Computed values

| Formula | Case | Method | Remark | Result |
|---|---|---|---|---|
| gas-phase oxidative addition NbCp(CO)3 + SiH2Cl2 → Nb(SiH2Cl)CpCl(CO)3 | - | PBE0-D3(BJ)//ωB97X-D3(BJ) | the same calculation in ωB97M-V missed its lab check on transition metals' reaction enthalpies | Δ_rH(298 K) -99.6 kJ mol⁻¹ |
| homogeneous gas-phase protolytic reaction between SiCl(CH3)2(NH2) and NH3 producing SiCl(CH3)(NH2)2 and CH4 | - | ωB97M-V//ωB97X-D3(BJ) | - | Δ_rH(298 K) -64.9 kJ mol⁻¹; reaction free energy ΔG at 100 °C and 1 bar -63.3 kJ mol⁻¹; reaction free energy ΔG at 200 °C and 1 bar -63.0 kJ mol⁻¹; reaction free energy ΔG at 300 °C and 1 bar -62.7 kJ mol⁻¹; reaction free energy ΔG at 400 °C and 1 bar -62.3 kJ mol⁻¹ |
| insertion reaction ScCl3 + SiHCl → Sc(SiHCl2)Cl2 in the gas phase | - | r2SCAN-D4//ωB97X-D3(BJ) | the same calculation in ωB97M-V missed its lab check on transition metals' reaction enthalpies; a species has a lower isomer; the bond is only partly broken in the product | Δ_rH(298 K) -144.4 kJ mol⁻¹ |
| gas-phase reaction between RhCl3 and GeH3 yielding RhCl2 and GeH3Cl by abstraction | - | ωB97M-V//ωB97X-D3(BJ) | this method missed its lab check on transition metals' reaction enthalpies; a ground state's spin is unsure | Δ_rH(298 K) -221.5 kJ mol⁻¹; reaction free energy ΔG at 100 °C and 1 bar -218.2 kJ mol⁻¹; reaction free energy ΔG at 200 °C and 1 bar -217.2 kJ mol⁻¹; reaction free energy ΔG at 300 °C and 1 bar -216.2 kJ mol⁻¹; reaction free energy ΔG at 400 °C and 1 bar -215.2 kJ mol⁻¹ |
| ligand redistribution Si(CH2CH3)(CH3)3(g) + Zn(C2H5)2(g) → Si(CH2CH3)2(CH3)2(g) + Zn(C2H5)(CH3)(g) | - | CCSD(T)//ωB97X-D3(BJ) | not checked against measurements | Δ_rH(298 K) -8.5 kJ mol⁻¹ |
| gas-phase protolysis Hf(N(CH3)2)4 + CH3CH(CH3)OH → Hf(CH3CH(CH3)O)(N(CH3)2)3 + HN(CH3)2 | - | PW6B95-D3(BJ)//ωB97X-D3(BJ) | the same calculation in ωB97M-V missed its lab check on transition metals' reaction enthalpies | Δ_rH(298 K) -75.6 kJ mol⁻¹ |
| ligand redistribution SnCl2(g) + AlI3(g) → SnClI(g) + AlClI2(g) | - | PBE0-D3(BJ)//ωB97X-D3(BJ) | not checked against measurements | Δ_rH(298 K) -22.9 kJ mol⁻¹ |
| homogeneous gas-phase protolytic reaction between Pt(NH2)Cl(CO)2 and NH3 producing Pt(NH2)2(CO)2 and HCl | - | r2SCAN-D4//ωB97X-D3(BJ) | the same calculation in ωB97M-V missed its lab check on transition metals' reaction enthalpies | Δ_rH(298 K) 86.8 kJ mol⁻¹ |
| gas-phase reaction of Pt(CH3)2(CO)2 with HBr giving the oxidative-addition product PtH(CH3)2Br(CO)2 | - | CCSD(T)//ωB97X-D3(BJ) | the same calculation in ωB97M-V missed its lab check on transition metals' reaction enthalpies; the path may end in a higher isomer of the product | Δ_rH(298 K) -11.8 kJ mol⁻¹ |
| the gas-phase protolysis HfCl4 + HN(CH3)2 → Hf(N(CH3)2)Cl3 + HCl | - | PBE0-D3(BJ)//ωB97X-D3(BJ) | the same calculation in ωB97M-V missed its lab check on transition metals' reaction enthalpies | Δ_rH(298 K) 63.0 kJ mol⁻¹ |
| homogeneous gas-phase protolytic reaction between WOCl3I and HI producing WOCl2I2 and HCl | - | ωB97M-V//ωB97X-D3(BJ) | this method missed its lab check on transition metals' reaction enthalpies | Δ_rH(298 K) 10.2 kJ mol⁻¹; reaction free energy ΔG at 100 °C and 1 bar 13.4 kJ mol⁻¹; reaction free energy ΔG at 200 °C and 1 bar 14.5 kJ mol⁻¹; reaction free energy ΔG at 300 °C and 1 bar 15.6 kJ mol⁻¹; reaction free energy ΔG at 400 °C and 1 bar 16.7 kJ mol⁻¹ |
| gas-phase abstraction Rh(cod)Cp + Br → Rh(cyclo[CH2CH2CHCHCH2CHCHCH])Cp + HBr | cod: 1,5-cyclooctadiene | PW6B95-D3(BJ)//ωB97X-D3(BJ) | the same calculation in ωB97M-V missed its lab check on transition metals' reaction enthalpies | Δ_rH(298 K) -1.7 kJ mol⁻¹ |
| gas-phase protolysis Cu(P(CH3)3)(acac) + N2H4 → Cu(P(CH3)3)(NH2NH) + Hacac | Hacac: acetylacetone (enol), acac: acetylacetonate | PW6B95-D3(BJ)//ωB97X-D3(BJ) | the same calculation in ωB97M-V missed its lab check on transition metals' reaction enthalpies | Δ_rH(298 K) 118.4 kJ mol⁻¹ |
| gas-phase reaction of IrH(CO)3 with SiH2Cl2 giving the oxidative-addition product IrH(SiH2Cl)Cl(CO)3 | - | ωB97M-V//ωB97X-D3(BJ) | this method missed its lab check on transition metals' reaction enthalpies | Δ_rH(298 K) -47.9 kJ mol⁻¹; reaction free energy ΔG at 100 °C and 1 bar 16.8 kJ mol⁻¹; reaction free energy ΔG at 200 °C and 1 bar 34.9 kJ mol⁻¹; reaction free energy ΔG at 300 °C and 1 bar 53.0 kJ mol⁻¹; reaction free energy ΔG at 400 °C and 1 bar 71.0 kJ mol⁻¹ |
| gas-phase reaction between SiH2I2 and NH2 yielding SiHI2 and NH3 by abstraction | - | ωB97M-V//ωB97X-D3(BJ) | - | Δ_rH(298 K) -80.3 kJ mol⁻¹; reaction free energy ΔG at 100 °C and 1 bar -82.9 kJ mol⁻¹; reaction free energy ΔG at 200 °C and 1 bar -83.4 kJ mol⁻¹; reaction free energy ΔG at 300 °C and 1 bar -83.9 kJ mol⁻¹; reaction free energy ΔG at 400 °C and 1 bar -84.2 kJ mol⁻¹ |
| ligand redistribution ScBr3(g) + TiCl4(g) → ScBr2Cl(g) + TiBrCl3(g) | - | r2SCAN-D4//ωB97X-D3(BJ) | not checked against measurements | Δ_rH(298 K) 0.4 kJ mol⁻¹ |
| the gas-phase ligand exchange MoOCl3 + Al(N(CH3)2)3 → MoO(N(CH3)2)Cl2 + Al(N(CH3)2)2Cl | - | ωB97M-V//ωB97X-D3(BJ) | not checked against measurements | Δ_rH(298 K) -86.2 kJ mol⁻¹; reaction free energy ΔG at 100 °C and 1 bar -89.1 kJ mol⁻¹; reaction free energy ΔG at 200 °C and 1 bar -90.0 kJ mol⁻¹; reaction free energy ΔG at 300 °C and 1 bar -90.9 kJ mol⁻¹; reaction free energy ΔG at 400 °C and 1 bar -91.9 kJ mol⁻¹ |
| ligand redistribution WOF4(g) + Ga(CH3)3(g) → WO(CH3)F3(g) + Ga(CH3)2F(g) | - | ωB97M-V//ωB97X-D3(BJ) | not checked against measurements | Δ_rH(298 K) 4.5 kJ mol⁻¹; reaction free energy ΔG at 100 °C and 1 bar -2.4 kJ mol⁻¹; reaction free energy ΔG at 200 °C and 1 bar -4.7 kJ mol⁻¹; reaction free energy ΔG at 300 °C and 1 bar -7.1 kJ mol⁻¹; reaction free energy ΔG at 400 °C and 1 bar -9.5 kJ mol⁻¹ |
| ligand redistribution IrF6(g) + GeH4(g) → IrHF5(g) + GeH3F(g) | - | ωB97M-V//ωB97X-D3(BJ) | not checked against measurements; strong spin-orbit coupling is left out | Δ_rH(298 K) -70.2 kJ mol⁻¹; reaction free energy ΔG at 100 °C and 1 bar -87.5 kJ mol⁻¹; reaction free energy ΔG at 200 °C and 1 bar -91.7 kJ mol⁻¹; reaction free energy ΔG at 300 °C and 1 bar -95.8 kJ mol⁻¹; reaction free energy ΔG at 400 °C and 1 bar -99.8 kJ mol⁻¹ |
| ligand redistribution Si(CH3)2(OCH3)2(g) + Al(CH3)3(g) → Si(CH3)3(OCH3)(g) + Al(CH3O)(CH3)2(g) | - | PBE0-D3(BJ)//ωB97X-D3(BJ) | not checked against measurements | Δ_rH(298 K) -27.5 kJ mol⁻¹ |
| protolytic cleavage of a ligand from ReCl5 by CH3CH(CH3)OH yielding Re(CH3CH(CH3)O)Cl4 and HCl in the gas phase | - | r2SCAN-D4//ωB97X-D3(BJ) | the same calculation in ωB97M-V missed its lab check on transition metals' reaction enthalpies; strong spin-orbit coupling is left out | Δ_rH(298 K) -37.3 kJ mol⁻¹ |
| homogeneous gas-phase protolytic reaction between GeH2(OCH3)2 and CH3OH producing GeH(OCH3)3 and H2 | - | PBE0-D3(BJ)//ωB97X-D3(BJ) | - | Δ_rH(298 K) -30.5 kJ mol⁻¹ |
| the gas-phase silylation CoCl2 + SiH2Cl2 → Co(SiHCl2)Cl + HCl | - | PBE0-D3(BJ)//ωB97X-D3(BJ) | not checked against measurements; a ground state's spin is unsure; an atom bridges the metal and another atom in the product | Δ_rH(298 K) 129.3 kJ mol⁻¹ |
| homogeneous gas-phase protolytic reaction between SiBr(NH2)3 and NH3 producing Si(NH2)4 and HBr | - | ωB97M-V//ωB97X-D3(BJ) | - | Δ_rH(298 K) 34.4 kJ mol⁻¹; reaction free energy ΔG at 100 °C and 1 bar 43.6 kJ mol⁻¹; reaction free energy ΔG at 200 °C and 1 bar 45.8 kJ mol⁻¹; reaction free energy ΔG at 300 °C and 1 bar 47.8 kJ mol⁻¹; reaction free energy ΔG at 400 °C and 1 bar 49.6 kJ mol⁻¹ |
| the gas-phase protolysis SiCl3F + HCl → SiCl4 + HF | - | PBE0-D3(BJ)//ωB97X-D3(BJ) | - | Δ_rH(298 K) 45.2 kJ mol⁻¹ |
| gas-phase protolysis Cu(dmap)2 + H2O2 → Cu(dmap)(OOH) + Hdmap | Hdmap: 1-dimethylamino-2-propanol, dmap: 1-dimethylamino-2-propoxide | PW6B95-D3(BJ)//ωB97X-D3(BJ) | the same calculation in ωB97M-V missed its lab check on transition metals' reaction enthalpies | Δ_rH(298 K) 61.6 kJ mol⁻¹ |
| gas-phase ligand exchange Cu(acac)2 + Si2H6 → CuH(acac) + CH3C(O)CHC(CH3)OSiH2SiH3 | acac: acetylacetonate | PBE0-D3(BJ)//ωB97X-D3(BJ) | not checked against measurements | Δ_rH(298 K) 119.2 kJ mol⁻¹ |
| gas-phase reaction of ZrF4 with Al(N(CH3)2)3 giving Zr(N(CH3)2)F3 and Al(N(CH3)2)2F by ligand exchange | - | ωB97M-V//ωB97X-D3(BJ) | not checked against measurements | Δ_rH(298 K) -0.6 kJ mol⁻¹; reaction free energy ΔG at 100 °C and 1 bar -15.9 kJ mol⁻¹; reaction free energy ΔG at 200 °C and 1 bar -19.6 kJ mol⁻¹; reaction free energy ΔG at 300 °C and 1 bar -23.2 kJ mol⁻¹; reaction free energy ΔG at 400 °C and 1 bar -26.8 kJ mol⁻¹ |
| the gas-phase protolysis Rh(CH3O)2F4 + CH3OH → Rh(CH3O)3F3 + HF | - | PBE0-D3(BJ)//ωB97X-D3(BJ) | the same calculation in ωB97M-V missed its lab check on transition metals' reaction enthalpies | Δ_rH(298 K) -55.2 kJ mol⁻¹ |
| ligand redistribution GaH(CH3)2(g) + SiH4(g) → GaH2(CH3)(g) + SiH3CH3(g) | - | r2SCAN-D4//ωB97X-D3(BJ) | not checked against measurements | Δ_rH(298 K) -8.3 kJ mol⁻¹ |
| the gas-phase silylation RhCl(PF3)2 + SiH2Cl2 → Rh(SiHCl2)(PF3)2 + HCl | - | r2SCAN-D4//ωB97X-D3(BJ) | not checked against measurements; an atom bridges the metal and another atom in the product | Δ_rH(298 K) 10.6 kJ mol⁻¹ |
| the gas-phase protolysis Mo(OH)Cl4 + H2O → Mo(OH)2Cl3 + HCl | - | PBE0-D3(BJ)//ωB97X-D3(BJ) | the same calculation in ωB97M-V missed its lab check on transition metals' reaction enthalpies | Δ_rH(298 K) 0.8 kJ mol⁻¹ |